DFT (r2SCAN) gives a H–N defect pair (H(i)–N(O)) in hexagonal lanthanum(III) oxide in P-3m1, No. 164 (charge 0, at a 6-fold site of O, C3v symmetry) a distance H···O (to the nearest acceptor that the defect's H faces) of 2.553 Å, a bond length N-H (at the defect) of 1.021 Å and a net spin moment of 0 μB. DFT (r2SCAN) gives the H interstitial (H(i)) in α-aluminium oxide in R-3c, No. 167 (charge +1, C1 symmetry, atom: the defect's H, with 1 O as neighbours) a distance H···O (to the nearest acceptor that the O-H faces) of 1.72 Å, a distance O···O (to the nearest acceptor that the O-H faces) of 2.58 Å and an angle O-H···O (to the nearest acceptor that the O-H faces) of 143 degrees. HSE06 at r2SCAN's lattice gives a H–N defect pair (H(i)–N(O)) in α-quartz silicon dioxide (q = +1, point group C1) a distance H···O (to the nearest acceptor that the defect's H faces) of 2.265 Å and a bond length N-H (at the defect) of 1.030 Å. DFT (r2SCAN) predicts that a vacancy of Hf next to interstitial H in monoclinic HfO2 in P21/c (charge -3, C1 symmetry, atom: the defect's H, with 1 O as neighbours) has a distance H···O (to the nearest acceptor that the O-H faces) of 1.82 Å, a distance O···O (to the nearest acceptor that the O-H faces) of 2.74 Å and an angle O-H···O (to the nearest acceptor that the O-H faces) of 153 degrees. RPBE at r2SCAN's lattice predicts that interstitial H next to interstitial O in InGaZnO4 in P2/m (Ga and Zn ordered in rows, charge -1, C1 but nearly Cs symmetry) (remark: the defect has a further local mode, which wasn't calculated) has a distance H···O (to the nearest acceptor that the defect's H faces) of 1.979 Å and a bond length O-H (at the defect) of 0.965 Å. DFT (r2SCAN) predicts that the H interstitial (H(i)) in cubic magnesia (MgO) in Fm-3m, No. 225 (charge +1, C3v symmetry, atom: the defect's H, with 1 O and 3 Mg as neighbours) has a distance H···O (to the nearest acceptor that the O-H faces) of 2.19 Å, a distance O···O (to the nearest acceptor that the O-H faces) of 2.91 Å and an angle O-H···O (to the nearest acceptor that the O-H faces) of 130 degrees. DFT (r2SCAN) gives Sc on Hf's site next to interstitial H in HfZrO4 in Pc (polar orthorhombic phase, Hf and Zr in alternate (001) planes, charge +1, C1 symmetry, atom: the defect's H, with 1 O, 1 Sc and 1 Zr as neighbours) a distance H···O (to the nearest acceptor that the O-H faces) of 1.87 Å, a distance O···O (to the nearest acceptor that the O-H faces) of 2.7 Å and an angle O-H···O (to the nearest acceptor that the O-H faces) of 141 degrees. DFT (r2SCAN) gives a H–N defect pair (H(i)–N(O)) in monoclinic zirconium oxide in P2_1/c, No. 14 (C1-symmetric defect at the 3-fold O site, q = +2) a distance H···O (to the nearest acceptor that the defect's H faces) of 2.148 Å, a bond length N-H (at the defect) of 1.021 Å and a net spin moment of 0 μB. DFT (r2SCAN) predicts that N on O's site next to interstitial H in β-Ga2O3 in C2/m (charge 0, at a 3-fold site of O, Cs symmetry, atom: the defect's H, with 1 N as neighbours) has a distance H···O (to the nearest acceptor that the N-H faces) of 1.69 Å, a distance N···O (to the nearest acceptor that the N-H faces) of 2.71 Å and an angle N-H···O (to the nearest acceptor that the N-H faces) of 179 degrees. DFT (r2SCAN) gives a H–In defect pair (H(i)–In(Sn)) in rutile stannic oxide (charge 0, C1 symmetry, atom: the defect's H, with 1 O as neighbours) a distance H···O (to the nearest acceptor that the O-H faces) of 2.07 Å, a distance O···O (to the nearest acceptor that the O-H faces) of 3.04 Å and an angle O-H···O (to the nearest acceptor that the O-H faces) of 168 degrees. HSE06 at r2SCAN's lattice gives a H–N defect pair (H(i)–N(O)) in hafnon (hafnium orthosilicate) (q = +2, point group C1) a distance H···O (to the nearest acceptor that the defect's H faces) of 1.965 Å and a bond length N-H (at the defect) of 1.027 Å. DFT (r2SCAN) predicts that a H–N defect pair (H(i)–N(O)) in anatase titania in I4_1/amd, No. 141 (charge state 0, Cs symmetry) has a distance H···O (to the nearest acceptor that the defect's H faces) of 2.193 Å, a bond length N-H (at the defect) of 1.026 Å and a net spin moment of 0 μB.